Calculated properties

amorphous InGaZnO4 of low density (5.24 g/cm³), O atom (bonded to 2 In and 1 Zn at 1.97 to 2.13 Å), defect-free, quenched sample 7 by r2SCAN with semicore states (remark: such values missed their lab check; a learned potential made the glass) => quadrupole coupling C_Q of ¹⁷O 4.31 MHz
amorphous In-Ga-Zn oxide (In:Ga:Zn = 1:3:2), O atom (bonded to 2 Ga and 1 Zn; to 2 Ga and 2 Zn without the defect; 3.20 Å from the defect) at an O vacancy holding one H (charge -1; as H on metal; the missing O was bonded to 1 Ga and 3 Zn; nearest metals Ga at 1.6 Å, Zn at 1.6 Å, Ga at 2.0 Å, Ga at 3.2 Å and Ga at 3.3 Å) by r²SCAN (remark: such values missed their lab check; a learned potential made the glass; it may ionize in a larger cell; metals trap two of the electrons, and in HSE06 such forms are almost never as stable as charge +1) => quadrupole coupling C_Q of ¹⁷O -3.71 MHz, field-gradient asymmetry η 0.68
the aqueous reaction HF + GeHF2(SiH3) → GeHF3 + SiH4, undissociated molecules at 1 mol/L in pure water, no explicit solvent by ωB97M-V/C-PCM//B3LYP-D4 (remark: checked against only a few measurements) => Gibbs energy of reaction at 25 °C -40.7 kJ/mol
amorphous InGaZnO_x (In/Ga/Zn molar ratio 2/1/1), O atom (bonded to 2 In and 1 Zn at 1.89 to 2.13 Å), sample 4, generated by quenching, no defect introduced by r2SCAN with semicore states (remark: such values missed their lab check; a learned potential made the glass) => quadrupole coupling C_Q of ¹⁷O 2.94 MHz
the Σ27 (552)[1-10] symmetric tilt grain boundary in fcc Ir by RPBE (remark: not checked against measurements) => work of separation 3.58 J/m²
adsorbed (CH3)3CNH2 on Mo(110) by detailed balance with unit sticking on r2SCAN+rVV10//rev-vdW-DF2 (remark: the same calculation in rev-vdW-DF2 missed its lab check on binding energies) => log10 of the desorption rate constant in s⁻¹ (200 °C) 1.7, log10 of the desorption rate constant in s⁻¹ (300 °C) 4.3, log10 of the desorption rate constant in s⁻¹ (400 °C) 6.1
2×1-reconstructed clean Si(001), reaction SiHCl3(g) → SiCl3* + H* (dissociative adsorption; SiCl3 goes to the Ge atom and H to the Si atom) at the two atoms of one dimer (bare Si and bare Ge), 2.36 nm² simulation cell by r2SCAN+rVV10 (remark: this method missed its lab check on barriers) => activation barrier (from the adsorbed state) 0.38 eV, transition-state energy (relative to the separated reactants) -0.03 eV, reverse barrier 2.14 eV, overall barrier (largest rise from any state to a later one) 0.38 eV
m-hafnium dioxide, carbon-on-oxygen substitution paired with a tantalum-on-hafnium substitution (CO–TaHf), defect charge -2, O site with CN = 4, C1 point symmetry by r²SCAN => bond length C-Ta (at the defect) 2.021 Å, net spin moment 1 μB
N in place of O at the head-to-tail 90° domain wall on (011) in polar orthorhombic (Pca21) HfO2, a twin that exchanges b and c, by the operation (a,c,b), charge -1, defect at (0.25, 0.75, 0.75) of the non-polar parent's cell, 3-fold O site, one defect per 74 Å² of wall, wall moving with oxygen staying in its cation tetrahedron by r2SCAN on r2SCAN+rVV10 geometries (remark: not checked against measurements; the periodic cell distorts the wall's potential step; the wall slides freely from some places; uncorrected for its images' field, which can attract the wall) => highest overall climb for the wall to pass the defect (easier direction) 0.184 eV, highest overall climb for the wall to pass the defect (harder direction) 0.224 eV
bare Ru(0001) slab, reaction MoCl5 → MoCl5* (between the inhibitors) at a full inhibitor layer of acetylacetone (enol) (bound by Hacac → C5H7O2* + ½ H2; 2.5 per nm²), 1.57 nm² periodic slab model by rev-vdW-DF2//r2SCAN+rVV10 (remark: not checked against measurements; its electronic state is in doubt; the inhibitors move aside, over an unknown barrier) => reaction energy (from the separated reactants to the adsorbed products) -3.10 eV
B4 zinc(II) oxide, erbium-on-zinc substitution (ErZn), direction-averaged, defect charge +1, carrier-phonon scattering not included by PBEsol (partly with r2SCAN force constants) + T-matrix and Boltzmann transport (remark: the same calculation in r2SCAN missed its lab check on dopants that give free carriers; the defect's scattering is probably a little low) => threshold defect concentration (lowering the lattice thermal conductivity at 300 K by 10%) 7e+18 cm⁻³, threshold defect concentration (lowering the lattice thermal conductivity at 300 K by 50%) 1.5e+20 cm⁻³
isolated neutral Cr–Sb atom pair, lowest-lying electronic state obtained by scalar-relativistic r2SCAN => highest occupied orbital energy (0.7 Å apart) -4.20 eV, highest occupied orbital energy (0.8 Å apart) -3.65 eV, highest occupied orbital energy (0.9 Å apart) -5.24 eV, highest occupied orbital energy (1 Å apart) -4.60 eV, highest occupied orbital energy (1.1 Å apart) -4.20 eV, highest occupied orbital energy (1.2 Å apart) -4.89 eV